Computed values

HSE06 hybrid DFT gives HgInBr (space group F-43m) (on the lattice of HgInI) a calculated smallest valence-to-conduction band gap at the same k-point of 3.014 eV.

MACE-MPA-0 (machine-learned potential) predicts that BaCuBSe3 (space group C2/m) (at 6 GPa) (remark: without LO-TO splitting) has a highest phonon wavenumber at q = 0 (without LO–TO splitting) of 693 cm-1.

DFT (PBEsol) predicts that orthorhombic Fe1 Mn1 Ni4 Pt3 (space group Imm2) has a density ρ of 13.89 g/cm^3, an average nearest-neighbor distance of 2.516 Å, an a-axis length of 3.654 Å, a unit-cell edge length b of 7.815 Å, a lattice constant c of 7.794 Å and a Pt–neighbour distance averaged over the 12 closest atoms of 2.624 Å.

HSE06 hybrid DFT predicts that rhombohedral O6 Pb1 Sn2 Sr1 (space group R3) (+1.6% uniaxial strain along [0001]) has a calculated smallest valence-to-conduction band gap at the same k-point of 3.953 eV.

DFT (PBEsol) gives hexagonal Ag1 Cu1 Sn1 (space group P-6m2) a volume per atom of 17.7 Å3/atom.

HSE06 hybrid DFT gives hexagonal TiN (titanium mononitride) (space group P-6m2) (remark: doubtful: it includes the strain energy of another functional's geometry) a ΔE relative to the B1 phase of 307.9 meV per atom.

r2SCAN meta-GGA predicts that orthorhombic Ga5 P4 Sb1 (space group Imm2) (+1% biaxial strain in the (100) plane, other dimensions held) has a calculated smallest valence-to-conduction band gap at the same k-point of 0.971 eV.

r2SCAN meta-GGA predicts that tetragonal Al1 Mn1 Si1 (space group I4mm) has an elastic stiffness constant C33 of 309.4 GPa, an elastic stiffness constant C44 of 209.3 GPa, a ν_VRH of 0.179, an isotropic aggregate V_P of 8.756 km s⁻¹, a speed of sound (shear waves, polycrystal) of 5.474 km s⁻¹ and a Debye characteristic temperature from elastic data of 786.9 K.